Lu₁₀PN (No. 10) / PET-OMAD-S (machine-learned potential) / E_f -0.47 eV atom⁻¹
In₄NP₂As (No. 8) / LDA / E_f -0.11 eV atom⁻¹
B5As2Sb3 (Imm2) / LDA / E_f 0.25 eV atom⁻¹
WMoIrPt (No. 47) / MS2 (remark: doubtful: it includes the strain energy of another functional's geometry) / E_f -0.30 eV atom⁻¹
ordered Cd₀.₅Zn₀.₅Te (No. 160) / r²SCAN+rVV10 / E_f -0.50 eV atom⁻¹
Pt₃Cu₂ (No. 164) / AM05 (remark: doubtful: it includes the strain energy of another functional's geometry) / E_f -0.10 eV atom⁻¹
In4P2NSb (P3m1) / HSE / E_f 0.02 eV atom⁻¹
ordered Mn₂Ga₀.₅Al₀.₅ (No. 65) / r²SCAN (remark: doubtful: a missing or small moment may come from starting with too little spin, or none) / E_f 0.09 eV atom⁻¹
Rb₂ZrCl₆ (No. 164) / r²SCAN-L / E_f -2.19 eV atom⁻¹
GeSi2C2Sn (I-4m2) / PET-OMat-S (machine-learned potential) / E_f 0.43 eV atom⁻¹
ordered HgS₀.₈Se₀.₂ (No. 139) / BEEF-vdW / E_f 0.09 eV atom⁻¹
ordered SiS₀.₅TeSe₀.₅ (No. 8) / rVV10 / E_f -0.22 eV atom⁻¹
V₃TiRh₂ (No. 99) / MS-B86bl / E_f -0.38 eV atom⁻¹
TiPd₂Zn (No. 139) / RPA@r²SCAN / E_f -0.66 eV atom⁻¹
HfTi2Te6 (P-31m) / rev-vdW-DF2 (remark: doubtful: it includes the strain energy of another functional's geometry) / E_f -0.74 eV atom⁻¹
Ga₃AlNSb₃ (No. 25) / HSE / E_f 0.05 eV atom⁻¹
IrNiSn4 (P4/mmm) / AM05 / E_f -0.27 eV atom⁻¹
SnTe (No. 156) / HSE (remark: doubtful: it includes the strain energy of another functional's geometry) / E_f -0.20 eV atom⁻¹ [lab value: SnTe (Fm-3m): formation enthalpy -59.4 kJ/mol]
Ba₂SiAl (No. 160) / PET-OMAD-S (machine-learned potential) / E_f -0.34 eV atom⁻¹
ScZr₂Ga₆ (No. 191) / PET-OMat-S (machine-learned potential) (remark: doubtful: it relaxed to a cell whose proportions differ from the given one's by over 8%) / E_f -0.48 eV atom⁻¹
MgZn₅Te₆ (No. 25) / GGA-PBEsol / E_f -0.46 eV atom⁻¹
ZrNi₂P₂ (No. 139) / HSE (remark: doubtful: it includes the strain energy of another functional's geometry) / E_f -0.98 eV atom⁻¹
ZrAg₂ (No. 139) / PET-OMAD-S (machine-learned potential) / E_f -0.09 eV atom⁻¹
BeZn5S6 (P3m1) / r²SCAN / E_f -1.01 eV atom⁻¹
RbYSTe (No. 160) / PET-MAD-S 1.6 (machine-learned potential) / E_f -1.92 eV atom⁻¹
HRhS₂ (No. 31) / LDA / E_f -0.50 eV atom⁻¹
AuSi (No. 71) / HSE / E_f 0.11 eV atom⁻¹
GaAl₂B₂As₅ (No. 160) / PET-MAD-S 1.6 (machine-learned potential) / E_f -0.19 eV atom⁻¹
Ca₂Mg₂AsS₂Cl (No. 44) / WC / E_f -1.67 eV atom⁻¹
HfNbRu₂N₄ (No. 156) / r²SCAN (remark: doubtful: two programs disagree under PBEsol) / E_f -0.47 eV atom⁻¹
Hg4SeTe3 (R3m) / GGA-PBEsol / E_f -0.15 eV atom⁻¹
SrMgO₂ (No. 129) / r²SCAN / E_f -2.87 eV atom⁻¹